DFT results

When hexagonal IrLaSb(10-10) surface (P-62m) (19.4 Å film) is calculated with MVS, the WF is 2.6 eV. When monoclinic IrFe2(001) surface (C2/m) (17.5 Å film) is calculated with DFT-PBEsol, the specific surface energy is 3.0 J/m2. When hexagonal In2ZnMg6(10-10) surface (P-62m) (7.0 Å film) is calculated with r2SCAN+rVV10, the density of states within about 0.2 eV of the Fermi energy is 0.416 states/eV per atom. When trigonal HgCd2Se2Te(11-20) surface (P3m1) (6.6 Å film) is calculated with r2SCAN+D3(BJ), the specific surface energy is 0.4 J/m2. We ran hybrid DFT (HSE06) on cubic InKCs2Cl6(110) surface (Fm-3m) (7.7 Å film) and found that its calculated energy gap is 5.0 eV. When orthorhombic Sc5SbSe4 (Immm) is calculated with DFT (r2SCAN), the density of states within about 0.2 eV of the Fermi energy is 0.560 states/eV per atom. When S replacing O in rhombohedral NiCa4O6 (R-3c) (1 in 24) is calculated with LDA+U, the calculated largest eigenvalue gap in the neighborhood of the Fermi level is 1.242 eV and the calculated HOMO-LUMO gap is 1.242 eV. We ran DFT-PBEsol on PbCdSn2TeSe3 (Pmmm) and found that its bulk elastic modulus is 56 GPa. We ran PET-OMat-S+D3(BJ) (machine-learned potential) on Sn substituting for As in B4P2AsSb (Cm) (1 in 4) and found that its substitutional energy is 1.5 eV. We ran hybrid DFT (HSE06) on trigonal VInCsCl6(11-20) surface (P312) (13.0 Å film) (remark: not the ground state) and found that its conduction band minimum below the vacuum level is 3.5 eV. When rhombohedral Cd5S3Te2(11-20) surface (R3m) (4.3 Å film) is calculated with optPBE-vdW, the conduction band minimum below the vacuum level is 3.9 eV. When orthorhombic Na3H2I(100) surface (Immm) (8.6 Å film) is calculated with HISS, the conduction band minimum below the vacuum level is 1.0 eV. We ran r2SCAN+rVV10 on Ca replacing Sr (site 2 of 2) in trigonal CoFe2Sr3O9 (P-3m1) (1 in 9) and found that its substitutional energy is 0.2 eV. We ran DFT-PBEsol on tetragonal Ti2ZrHfN4(110) surface (P4mm) (8.8 Å film) and found that its WF is 2.4 eV. We ran DFT-PBEsol on a neutral Ba vacancy in orthorhombic Ti3SrBa2O9 (Cmm2) (30-atom cell) and found that its calculated largest eigenvalue gap in the neighborhood of the Fermi level is 2.060 eV and its calculated HOMO-LUMO gap is 0.000 eV. We ran DFT-PBEsol on tetragonal GaIn4As5(100) surface (I-4m2) (6.4 Å film) and found that its VBM depth below vacuum is 4.9 eV. When orthorhombic NiTaSi(100) surface (Pnma) (12.3 Å film) is calculated with r2SCAN+SOC, the density of states within about 0.2 eV of the Fermi energy is 0.765 states/eV per atom. When Nb replacing Hf in monoclinic GaHfF5 (C2/c) (1 in 4) is calculated with hybrid DFT (HSE06) (remark: doubtful), the calculated largest eigenvalue gap in the neighborhood of the Fermi level is 2.828 eV. We ran DFT-PBEsol on orthorhombic Ag2Cu3Rh4 (Imm2) and found that its density of states within about 0.4 eV of the Fermi energy is 1.148 states/eV per atom and its enthalpy of mixing ΔH_mix from the I4/mmm end members Rh4Cu5 and Rh4Ag5 is 29.09 meV/atom. We ran BEEF-vdW on tetragonal Zn4LaMg2(100) surface (I4/mmm) (10.4 Å film) (remark: doubtful) and found that its density of states within about 0.2 eV of the Fermi energy is 0.516 states/eV per atom. We ran DFT-PBEsol on tetragonal AlZnY4(101) surface (P4/mmm) (10.1 Å film) and found that its specific surface energy is 1.4 J/m2. When monoclinic TiHfS4 (C2/m) is calculated with rVV10 (remark: without LO-TO splitting), the highest Γ-point phonon frequency is 338 cm^-1. When the (110) surface of La2AgCu (P4/mmm) (10.5 Å film) is calculated with WC (remark: doubtful: it includes the strain energy of another functional's geometry), the specific surface energy is 0.9 J/m2. When Al7P2As3Sb2 (R3m) is calculated with hybrid DFT (HSE06), the calculated largest eigenvalue gap in the neighborhood of the Fermi level is 0.928 eV and the calculated HOMO-LUMO gap is 0.928 eV.